We ran PBEsol on EuRbS2 in R-3m, rhombohedral and found that its density of states within about 0.4 eV of the Fermi level is 1.301 states/eV per atom, its spin polarisation near the Fermi level is 97.97 % and its largest spin moment on one atom is 6.209 μB.

When W2V2S5Te3 in P3m1 is calculated with r2SCAN+rVV10, the density of states within about 0.4 eV of the Fermi level is 0.266 states/eV per atom, the spin polarisation near the Fermi level is -6.88 % and the largest spin moment on one atom is 1.109 μB.

When Al substituting for Zn in Ti4ZnN3 in P63/mmc (25% Al) is calculated with HSE06, the density of states within about 0.4 eV of the Fermi level is 0.312 states/eV per atom.

We ran rMS-RPBEl on an Al substitutional on Ni (6-fold site) in Ni5Sc in P6/mmm, hexagonal (dopant: Al, 10%) and found that its density of states within about 0.4 eV of the Fermi level is 0.947 states/eV per atom, its spin polarisation near the Fermi level is -21.47 % and its largest spin moment on one atom is 0.315 μB.

We ran EV93 on Al3Y2 in Cmcm, orthorhombic and found that its density of states within about 0.4 eV of the Fermi level is 0.645 states/eV per atom.

When NiPtCoMn in Pmmm, orthorhombic is calculated with PBEsol, the density of states within about 0.4 eV of the Fermi level is 1.256 states/eV per atom, the spin polarisation near the Fermi level is 25.94 % and the largest spin moment on one atom is 2.864 μB.

When a neutral Zn vacancy (site 1 of 3) in ordered CaZn2Ge0.5Si1.5 in P-4m2, tetragonal (30 atoms per supercell) is calculated with HISS, the density of states within about 0.4 eV of the Fermi level is 0.193 states/eV per atom.

When Zn substituting for Al (site 1 of 3) in Y2Au3Al4Sn in C222 (1 in 12) is calculated with r2SCAN+SOC, the density of states within about 0.4 eV of the Fermi level is 0.315 states/eV per atom.

We ran rMS-RPBEl on a Ga substitutional on Cr in AlB2-type CrB2 (1 of 8 replaced) and found that its density of states within about 0.4 eV of the Fermi level is 0.361 states/eV per atom, its spin polarisation near the Fermi level is 42.13 %, its net spin moment of the cell is 13.07 μB and its largest spin moment on one atom is 2.048 μB.

We ran TM on a neutral Pd vacancy (site 1 of 5) in BiSn3Pd12 in P4/mmm, tetragonal (32 atoms per supercell) and found that its density of states within about 0.4 eV of the Fermi level is 0.339 states/eV per atom.

We ran r2SCAN on Au3AgSn2 in Cmcm and found that its density of states within about 0.4 eV of the Fermi level is 0.359 states/eV per atom.

When a Re substitutional on Ti in C15 Co2Ti in Fd-3m, cubic (dopant: Re, 25%) is calculated with SCAN+rVV10, the density of states within about 0.4 eV of the Fermi level is 1.045 states/eV per atom, the spin polarisation near the Fermi level is -30.96 %, the net spin moment of the cell is 10.33 μB and the largest spin moment on one atom is 1.485 μB.

When a Mo substitutional on Zr in ZrFeMnSi2 in I-4m2, tetragonal (1 of 5 replaced) is calculated with PBEsol, the density of states within about 0.4 eV of the Fermi level is 0.723 states/eV per atom, the spin polarisation near the Fermi level is -31.38 %, the net spin moment of the cell is 15.72 μB and the largest spin moment on one atom is 2.062 μB.

When a neutral Ni-on-Zn antisite defect in GaZn2NiIr2Zr3 in Cm, monoclinic (27 atoms per supercell) is calculated with r2SCAN, the density of states within about 0.4 eV of the Fermi level is 0.654 states/eV per atom.

When Sn8Rh5Ir in P-1, triclinic is calculated with r2SCAN, the density of states within about 0.4 eV of the Fermi level is 0.486 states/eV per atom and the energy of mixing from Rh3Sn4 and Ir3Sn4 in the C2/m structure is -3.554 meV/atom.

We ran LAK on a neutral Ta vacancy (site 2 of 2) in Ta3ZrC4 in R-3m, rhombohedral (32 atoms per supercell) and found that its density of states within about 0.4 eV of the Fermi level is 0.223 states/eV per atom.

When As substituting for Si (next to 3 Mo, 5 Si and 2 W) in W3MoGe2Si6 in C2/m (1 in 18) is calculated with r2SCAN, the density of states within about 0.4 eV of the Fermi level is 0.150 states/eV per atom.

We ran r2SCAN on ScHf2Co4Si4 in C2/m and found that its density of states within about 0.4 eV of the Fermi level is 0.594 states/eV per atom.

We ran HISS on a Cd substitutional on Al (4-fold site) in Al3Zn4CuLa2 in P-4m2, tetragonal (dopant: Cd, 16.7%) and found that its density of states within about 0.4 eV of the Fermi level is 0.407 states/eV per atom.

We ran optB88-vdW on a neutral Ta-on-Ir antisite in TaIrCu4 in F-43m (24-atom cell) and found that its density of states within about 0.4 eV of the Fermi level is 0.631 states/eV per atom.

When Ni6TiSc in P4/mmm, tetragonal is calculated with vdW-DF3-opt1, the density of states within about 0.4 eV of the Fermi level is 0.800 states/eV per atom.

When a neutral Mg vacancy (11-fold site) in Ag4Mg6Ba in P-6m2, hexagonal (33 atoms per supercell) is calculated with r2SCAN+SOC, the density of states within about 0.4 eV of the Fermi level is 0.499 states/eV per atom.

We ran rVV10 on SnMnSe4 in C2/m, monoclinic and found that its density of states within about 0.4 eV of the Fermi level is 0.397 states/eV per atom, its spin polarisation near the Fermi level is -5.89 % and its largest spin moment on one atom is 2.936 μB.

When PdTa2Se6 in C2/m, monoclinic is calculated with rVV10, the density of states within about 0.4 eV of the Fermi level is 0.200 states/eV per atom.

When the neutral Xe interstitial in AlPtZr in P-62c, hexagonal (36 atoms per supercell) is calculated with r2SCAN+SOC (remark: doubtful: the average over energy may be far from the value at the Fermi level itself, and can even change the other way), the density of states within about 0.4 eV of the Fermi level is 0.393 states/eV per atom.

We ran HSE06 on Se substituting for O (next to 4 Ca) in Ca2Ru2O7 in I41/amd (1 in 28) and found that its density of states within about 0.4 eV of the Fermi level is 0.332 states/eV per atom.

We ran LDA on ordered Ga0.7Al0.3 in P-1, triclinic and found that its density of states within about 0.4 eV of the Fermi level is 0.395 states/eV per atom.

We ran HSE06 on a Zn substitutional on Pt in fluorite-type Al2Pt (dopant: Zn, 12.5%) and found that its density of states within about 0.4 eV of the Fermi level is 0.325 states/eV per atom.

When Cu2MgBaSi2 in P-3m1, trigonal is calculated with r2SCAN, the density of states within about 0.4 eV of the Fermi level is 0.432 states/eV per atom.

We ran AM05 on a neutral Zn vacancy in Al3ZnY2 in Fmmm, orthorhombic (36 atoms per supercell) and found that its density of states within about 0.4 eV of the Fermi level is 0.542 states/eV per atom.

When a Re substitutional on Mo in PtMo2Nb in P4_2/mmc, tetragonal (1 of 16 replaced) is calculated with r2SCAN, the density of states within about 0.4 eV of the Fermi level is 1.038 states/eV per atom.

We ran r2SCAN+SOC on an In substitutional on Zn in Al2ZnHf in P4/mmm, tetragonal (1 of 8 replaced) and found that its density of states within about 0.4 eV of the Fermi level is 0.242 states/eV per atom.